Computed values

When one CO molecule on free-standing graphene with a hexavacancy formed by removing one six-membered ring (dissociated, chemisorbed) is calculated with r2SCAN+rVV10 (remark: one such state, which may not be the lowest), the maximum atomic displacement in the sheet is 0.31 Å.
When a surface Ir atom (bonded to 9 Ir, and to O of the adsorbate; 0.1 Å above the adsorbate-free surface's top heavy atom; one of 4 alike) beside the adsorbed product of the step MoO2Cl2 → MoOCl2* + O* on clean Ir(111) (areal coverage of 0.98 per square nanometer) is calculated with RPBE ΔSCF on r2SCAN+rVV10 geometries (remark: its lab check passed, but had no case like this; the product may have lower forms), the BE(Ir 4f7/2) relative to the Fermi edge with single-line experimental calibration is 60.58 eV and the Ir 4f7/2 chemical shift referenced to the substrate's own Ir 4f7/2 line is -0.23 eV.
We ran PBEsol on vacancy-assisted diffusion of substitutional scandium on boron sites in c-BN (path: the lowest for long-range travel, charge -3) (remark: not checked against measurements) and found that its migration energy barrier is 4.18 eV, its ΔV$_{m}$ (> 0 if the migration barrier rises under compression) is 0.2 Å³, its rate of change of the diffusion barrier with equibiaxial tensile strain in the (001) plane, lowest value over orientations is -137 meV/%, its biaxial strain sensitivity of the activation energy for migration, (001) plane, tension positive, signed maximum over orientations is 227 meV/%, its minimum strain derivative of the migration barrier over orientations, uniaxial stress along [110] (tensile strain positive) is -206 meV/% and its (∂E$_{m}$/∂ε)_max over orientations, uniaxial stress along [110], tension positive is 220 meV/%.
When Al(NH$_{2}$)$_{2}$(NH$_{3}$)–NHAl(NH$_{2}$)$_{2}$(NH$_{3}$) + H2O (aqueous Al–N cleavage, AlN cluster model) (+3 explicit H2O, pure H2O, hydrolysis) is calculated with ωB97M-V/C-PCM//B3LYP-D4 (remark: this method missed its lab check; the change with temperature is unreliable; the metal has fewer neighbors than in many solids, so may react far more easily than its film; the metal may hold too few waters; ωB97M-V's barriers on metals are below measured ones; forms with a further bridge, which can be much lower, were left out), the log10 of the Eyring rate constant per bond (s⁻¹) in pure water at 80 °C is 8.2 and the log10 of the Eyring rate constant per bond (s⁻¹) in pure water at 160 °C is 9.1.
When a neutral S atom on Si's site in hydrogen-terminated Si(001)-2×1 surface with an in-plane strain of −3.0% (slab area 2.22 nm² per cell) is calculated with HSE06-D3(BJ)//r2SCAN+rVV10 (remark: r2SCAN+rVV10 missed its lab check; a carrier lies partly on the slab's underside; its electronic state is in doubt), the E$_{seg}$ from layer 9 to layer 4 under a dimer row, negative if favourable is 0.04 eV.
When indium-site strontium (Sr$_\text{In}$) in zinc-blende InP (F-43m, no. 216) (defect charge -1, carrier-phonon scattering not included) is calculated with r2SCAN + T-matrix and Boltzmann transport (remark: this method missed its lab check on dopants that give free carriers; the defect's scattering is probably a little low), the defect concentration for a 10% reduction in lattice thermal conductivity at 300 K is 7.1e+17 cm⁻³ and the defect concentration for a 50% reduction in lattice thermal conductivity at 300 K is 2.3e+19 cm⁻³.
We ran PBEsol on HSE06 geometries on the phosphorus-cadmium pair (P$_\text{N}$–Cd$_\text{Ga}$) in α-GaN (q = 0, S = 1/2, approximate Cs symmetry) and found that its N↑ − N↓ summed over all Cd atoms is 0.09 electrons, its N↑ − N↓ summed over all Ga atoms is 0.05 electrons, its N↑ − N↓ summed over all N atoms is 0.46 electrons and its N↑ − N↓ summed over all P atoms is 0.40 electrons.
We ran r2SCAN molecular dynamics on a recoiling O atom in InGaZnO4 (layered, Ga/Zn-ordered structure, axes b < a < c, bonded to 2 Ga and 2 Zn, 182-atom cell at 0 K, kicked along [0.54 1 0.46], 52° from pointing at a bonded neighbour, on a line that passes 1.1 Å from the In atom 4.6 Å ahead, one trajectory after a recoil of 14.3 eV) (remark: may be off, as a trajectory didn't conserve energy well) and found that its instantaneous KE of the primary recoil (t = 312.66 fs) is 0.08 eV.
We ran harmonic transition-state theory on RPBE//rev-vdW-DF2 on the reaction Si$_{2}$Cl$_{6}$* → 2 SiCl$_{3}$* on Si-terminated C54-TiSi$_{2}$(111) precovered with 1.7 C$_{6}$H$_{6}$ per nm² (cell cross-section 1.82 nm^2) (remark: only an estimate, as no saddle converged; may be too fast, as any rise to the separated fragments isn't counted; the reactant is unbound in this method, so this means little) and found that its base-10 logarithm of the forward reaction rate constant in s⁻¹ at 200 °C is -0.7, its base-10 logarithm of the forward reaction rate constant in s⁻¹ at 300 °C is 1.6 and its base-10 logarithm of the forward reaction rate constant in s⁻¹ at 400 °C is 3.3.
When the gas-phase abstraction Ru(cod)(CO)3 + Cl → Ru(cyclo[CH2CH2CHCHCH2CHCHCH])(CO)3 + HCl (cod: 1,5-cyclooctadiene) is calculated with r2SCAN-D4//ωB97X-D3(BJ) (remark: the same calculation in ωB97M-V missed its lab check on transition metals' reaction enthalpies), the enthalpy of reaction at 298 K is -91.5 kJ/mol.
We ran r2SCAN+rVV10 on a loss peak (mostly the O-H stretch of hydrogen-bonded OH bonded to two Hf) in the infrared difference spectrum (after less before, reacting groups only, field normal to the surface, 20 cm-1 line width) of the step O-H* + TiCl4 → O-TiCl3* + HCl on hydroxylated monoclinic HfO$_{2}$(-111) slab carrying 2.3 bridging and 2.3 terminal OH groups per square nanometer (supercell cross-section 1.3 nm²) (remark: such values missed their lab check in r2SCAN+rVV10; the product may have lower forms) and found that its harmonic vibrational frequency is 3109 cm^-1.
We ran r2SCAN+rVV10 on HCl-dosed β-Si$_{3}$N$_{4}$(0001) with 6.0 nm⁻² OH and 6.0 nm⁻² NH, at HCl coverage 2.7 nm⁻² (1.50 nm^2 surface supercell) (remark: a rebuilt layer, which a real surface needn't reach; from a provisional projection; the starting surface has a lower form) and found that its bond-averaged Cl-Si ICOHP for added Cl atoms with Si coordination number 1 is -7.65 eV and its ICOBI bond index of the Cl–Si bonds, averaged over added Cl with Si coordination number 1 is 0.85.
When a surface Al atom (bonded to F and 4 O, and to N of the adsorbate; 1.7 Å below the adsorbate-free surface's top heavy atom) beside intact adsorbed SiMe2(NMe2)2 on a-Al$_{2}$O$_{3}$ with F coverage of 7.2 nm⁻² (areal coverage of 0.90 per square nanometer) is calculated with r2SCAN+rVV10 (remark: one small patch, and a learned potential made the glass; the surface is metastable, as it has a lower form), the aluminum–fluorine bond length is 1.82 Å, the smallest bonded Al–O distance is 1.83 Å, the longest Al–O bond length is 2.19 Å and the length of the Al-N bond to the adsorbed species is 2.10 Å.
We ran transition-state theory on r2SCAN+rVV10 on an isolated Au atom adsorbed on 1L-MoS$_{2}$ at +3% biaxial strain (remark: this method missed its lab check on barriers; the prefactor is assumed, and may be tenfold off; only a scale, as the barrier is under 3 kT) and found that its site-to-site jump frequency per path along the easiest direction at 25 °C is 5.8e+11 s⁻¹, its site-to-site jump frequency per path along the easiest direction at 100 °C is 1.2e+12 s⁻¹, its site-to-site jump frequency per path along the easiest direction at 250 °C is 2.8e+12 s⁻¹ and its site-to-site jump frequency per path along the easiest direction at 400 °C is 4.9e+12 s⁻¹.
We ran rev-vdW-DF2 on Al(acac)(CH$_{3}$)* → Al(CH$_{3}$)* + acac* on the Al/Ru-terminated RuAl(110) surface (acac: acetylacetonate) (remark: this method puts whole depositions too far uphill) and found that its Δ$_{r}$E for separately adsorbed species is 0.56 eV.
When Ba-doped polar orthorhombic HfO$_{2}$ (Pca2₁) with Ba on 6.25% of cation sites and charge-compensating vacancies on 3.12% of O sites ((111) film, ε$_{xx}$ = ε$_{yy}$ = -2%, single SQS cell (Hf$_{30}$Ba$_{2}$O$_{62}$)) is calculated with r2SCAN (remark: not checked against measurements), the direction-averaged clamped-strain static permittivity is 21.9, the ε$_{zz}$^S (static, z along the film normal) is 25.2, the mean optical dielectric constant is 4.66, the static dielectric tensor component ε$_{11}$ at fixed strain, with 1 along the long axis a is 19.8, the strain-clamped static dielectric constant ε$_{bb}$ is 21.2 and the static dielectric tensor component ε$_{33}$ at fixed strain, with 3 along the polar axis c is 24.8.